DFT results

PBEsol run on strontium zirconium iron oxide Sr2ZrFeO6 [Fm-3m, No. 225], +1.6% uniaxial strain along [110], other dimensions held finished: magnetic moment per atom = 0.2 Bohr magnetons per atom
PBEsol run on Mn3SeO6 [R3, No. 146], on the lattice of Mn3TeO6 finished: magnetic moment per atom = 0.7 Bohr magnetons per atom
PBE run on AgCrS2 [R3m], -1% uniaxial strain along [0001] finished: magnetic moment per atom = 0.8 Bohr magnetons per atom
rSCAN run on chromium hafnium zirconium nitride Cr3Hf2ZrN6 [Amm2, No. 38], at 4 GPa finished: magnetic moment per atom = 0.7 Bohr magnetons per atom
LDA run on VReS3Se [P3m1, No. 156] finished: magnetic moment per atom = 0.0 Bohr magnetons per atom
PBE+U run on Eu2Ni2In [P4/mbm] finished: magnetic moment per atom = 2.8 Bohr magnetons per atom
PBEsol run on Co-Cu compound CoCu [P-6m2, No. 187] finished: magnetic moment per atom = 0.8 Bohr magnetons per atom
PBEsol run on cadmium copper oxide CdCu2O3 [P3m1, No. 156], -1.6% biaxial strain in the (0001) plane (remark: doubtful) finished: magnetic moment per atom = 0.0 Bohr magnetons per atom
RPBE run on Mn-Fe-Pt-Ni compound MnFePt2Ni4 [C2/m, No. 12] finished: magnetic moment per atom = 1.2 Bohr magnetons per atom
LDA run on Ni [Fm-3m, No. 225] finished: magnetic moment per atom = 0.6 Bohr magnetons per atom; vs observed: saturation moment per atom 0.6 μB (bulk)
revTPSS run on VPtS2Se2 [P-3m1, No. 164] finished: magnetic moment per atom = 0.2 Bohr magnetons per atom
r²SCAN run on cesium potassium manganese fluoride CsKMn2F8 [P4/n, No. 85] finished: magnetic moment per atom = 0.7 Bohr magnetons per atom
PBE run on Co-Ni-Cu compound Co2NiCu [P-6m2, No. 187] finished: magnetic moment per atom = 1.0 Bohr magnetons per atom
PBE+U run on potassium palladium cobalt fluoride K4Pd3CoF12 [P-1, No. 2] finished: magnetic moment per atom = 0.1 Bohr magnetons per atom
PBE run on Lu-Pr-Sn compound LuPrSn6 [P4/mmm, No. 123] finished: magnetic moment per atom = 0.3 Bohr magnetons per atom
PBEsol run on B2 NiMn finished: magnetic moment per atom = 2.2 Bohr magnetons per atom
PBEsol run on CrVO4 [Cmmm], -3% uniaxial strain along [001] finished: magnetic moment per atom = 0.5 Bohr magnetons per atom
PBE run on Hf4Ni3As6P2 [P-4m2, No. 115] finished: magnetic moment per atom = 0.0 Bohr magnetons per atom
WC run on MgMnGe [P4/nmm], -2.25% uniaxial strain along [001], other dimensions held finished: magnetic moment per atom = 0.7 Bohr magnetons per atom
PBE+U run on Mg4MnO5 [R-3m], +1.6% uniaxial strain along [0001] finished: magnetic moment per atom = 0.5 Bohr magnetons per atom
PBE run on calcium manganese silicide Ca2MnSi3 [P6/mmm, No. 191] finished: magnetic moment per atom = 0.7 Bohr magnetons per atom
optB86b-vdW+U run on Fe2OSe [Cmmm, No. 65], -1% biaxial strain in the (001) plane finished: magnetic moment per atom = 0.0 Bohr magnetons per atom
PBE+U run on TlCrSe2O8 [C2/m] finished: magnetic moment per atom = 0.2 Bohr magnetons per atom
PBEsol run on L21 MnAu2Al finished: magnetic moment per atom = 1.0 Bohr magnetons per atom; vs observed: saturation moment per atom 1.05 μB (L2_1)